zinc-blende GaN (space group F-43m), +3% biaxial strain in the (110) plane | GFN1-xTB (tight binding) | E(ε) − E(0) 13.75 meV atom⁻¹ | mean in-plane stress σ∥ (positive = tensile) 5.439 GPa